First-principles data

Task: estimate the r2SCAN meta-GGA result for P at the Σ11 (113)[1-10] symmetric tilt grain boundary in fcc Ir (one solute atom per 0.86 nm²) (remark: not checked against measurements).
Answer: solute segregation energy at the as-cleaved fracture surface, no redistribution to more stable sites, relative to a substitutional site in bulk Ir (negative means attraction to the surface) -2.97 eV

Task: estimate the r2SCAN meta-GGA result for Al at the coincidence interface of Ir(111) with N-terminated TiN(111) (one solute atom per 1.02 nm², matched at 16:13 surface cells, rotated by 13.9°, TiN strained by 0.8% and 0.8%) (remark: not checked against measurements; an idealized interface, with no sites tried inside the TiN).
Answer: free-surface segregation energy of a solute from a substitutional site in bulk Ir to the TiN fracture surface (negative if bound) -0.18 eV